DFT results

Compound; Symmetry; System; Functional; Remark; Result; measured
Ca2IrRh3; R-3m; -; PET-OMAD-S (machine-learned potential); -; volume 17.3 Å³/atom; -
CGe6Si(010) surface; Cm; 7.5 Å film; DFT-PBEsol; -; electron affinity 4.61 eV; -
As4Ga3In5Sb4; P1; neutral As-on-Ga antisite defect (site 2 of 3), 32-atom cell, from the pure elements; vdW-DF3-opt2; doubtful: it includes the strain energy of another functional's geometry; formation energy 1.28 eV; -
Ag4Si; P-421c; -; SCC-DFTB (tight binding); without LO-TO splitting; highest zone-center phonon frequency 228 cm-1; -
Co4NiPt; Pmm2; -; EAM (force field); -; "shear modulus (Hill average) 57.32 GPa; Young's modulus (Hill average) 155.8 GPa; Poisson's ratio (Hill average) 0.359; longitudinal speed of sound in a polycrystal 4.725 km/s; transverse speed of sound in a polycrystal 2.214 km/s; elastic Debye temperature 327.9 K"; -
Hf4Ir4Co4Zn3In; P-43m; -; PET-OMat-S (machine-learned potential); -; formation energy -0.51 eV/atom; -
N4Sc4Zr; I4/m; neutral missing Zr atom, 36-atom cell, from the pure elements; PET-OMat-S (machine-learned potential); -; formation energy 2.84 eV; -
CsCl-type AsNp; Pm-3m; -; DFT-PBEsol; -; "elastic constant C44 24.52 GPa; largest spin moment on one atom 3.502 μB; Poisson's ratio (Hill average) 0.374; longitudinal speed of sound in a polycrystal 3.367 km/s; transverse speed of sound in a polycrystal 1.509 km/s; elastic Debye temperature 185.6 K"; AsNp (Fm-3m): ordered moment = 2.5 μB (for Np, 4.2 K)
CaTiIrGa; F-43m; -; r2SCAN+SOC; doubtful; hole mass (harmonic mean over directions) 0.960 m_e; -
Ba4PtP; -; (001) film, about 10 Å thick (on the ordered crystal's own axes), with Au for the outermost Pt; DFT-PBEsol; -; "mean distance to the nearest neighbour 3.071 Å; height between the outermost atoms 6.821 Å; distance from a replaced site to the nearest atom of the rest of the film 3.155 Å"; -
AuBaScSe3(010) surface; P21/m; 4.1 Å film; HISS; -; electron affinity 3.19 eV; -
CCoLa(010) surface; P21/c; 9.4 Å film; DFT (LDA); -; surface energy 1.63 J/m2; -
Ge3N4; -; film with its surfaces parallel to the (0001) planes, about 8 Å thick, with As for the outermost N; DFT (LDA); -; electron affinity 4.85 eV; -
MgTe6Zn5; P3m1; Ga incorporated on the Zn sublattice (site 2 of 5), 1 in 15; DFT-HSE06; doubtful: it includes the strain energy of another functional's geometry; substitution energy 1.41 eV; -
AsNSr2Zn; P21/m; -; DFT-HSE06; -; volume 22.8 Å³/atom; -
NiSiTi(10-10) surface; P-62m; 20.9 Å film; BEEF-vdW; -; work function 3.83 eV; -